reaction CO* → C* + O* on Mo/N-terminated β-Mo2N(001)
functional: r2SCAN+rVV10//rev-vdW-DF2
remark: the same calculation in rev-vdW-DF2 missed its lab check
transition-state energy relative to the adsorbed reactant: 1.10 eV
saddle-point energy with respect to the gaseous reactant: -1.06 eV

substrate-free HfO₂ film with a thickness of 2 cation layers, cut parallel to the (100) plane of the polar Pca21 crystal, polar axis ∥ c, double-sided H₂O adsorption at 2 per 25 Å² per face
functional: r2SCAN+rVV10
remark: this method missed its lab check
γ_surf (mean of both faces, relative to the crystal and free H2O at 0 K): -0.1 J m-2

gas-phase dissociative ionization e⁻ + RhMeF2 → RhMeF⁺ + F + 2 e⁻
functional: PBE0-D3(BJ)//ωB97X-D3(BJ)
remark: not checked against measurements
thermodynamic threshold (T = 0 K): 12.84 eV

the gas-phase dissociative ionization e⁻ + AlMe2(AsH3) → AlMe2⁺ + AsH3 + 2 e⁻
functional: r2SCAN-D4//ωB97X-D3(BJ)
remark: not checked against measurements
thermodynamic threshold (T = 0 K): 6.63 eV

amorphous In-Ga-Zn oxide (In:Ga:Zn = 2:1:1), O atom (neighbours Zn at 1.99 Å (which has 4 O), Ga at 2.03 Å (5 O), In at 2.13 Å (5 O), In at 2.15 Å (5 O)), defect-free, quenched sample 1, 1 eV broadening, energy scale calibrated to ZnO's measured peak
functional: r2SCAN with half a core hole
remark: not checked against measurements; a learned potential made the glass
maximum cross-section σ_max of the 1st of 4 O K-edge absorption peaks: 1.14 Mb
absolute height of the 2nd of 4 peaks in the oxygen K-edge absorption spectrum: 0.83 Mb
O K-edge absorption cross section at the 3rd of 4 peaks: 0.96 Mb
oxygen K-edge X-ray absorption cross section at peak 4 of 4: 0.39 Mb

gas-phase reaction VCl4 → VCl3 + Cl
functional: PBE0-D3(BJ)
d(V-Cl) to the leaving ligand in the reactant: 2.125 angstrom
cumulative Wiberg-Mayer bond order of the leaving ligand to the remaining fragment: 1.05
compliance-based force constant of the bond that breaks: 277 N/m
q_Bader(leaving ligand) in the reactant: -0.47 e
bond snapping energy (electronic, unrelaxed fragments): 333 kJ/mol

an extra Sb atom in organosilicate glass (SiCOH) with two methyl groups to three Si, charge +2, mean over cells' lowest sites
functional: r2SCAN meta-GGA
remark: this method missed its lab check; the glass is a bond-switching model
nearest-neighbor distance of Sb: 2.21 angstrom

N on O's site in amorphous In-Zn oxide (In:Zn = 1:3), at an O site originally bonded to Zn at 1.96 Å, Zn at 1.96 Å, Zn at 1.99 Å, In at 2.18 Å
functional: r2SCAN meta-GGA
remark: a learned potential made the glass; not checked against measurements, and a related check on crystals missed; a single hole may be bound too weakly; one site in one model; may include the glass's own relaxation; in a larger cell the conduction band may take its electrons
effective correlation energy U: 0.62 eV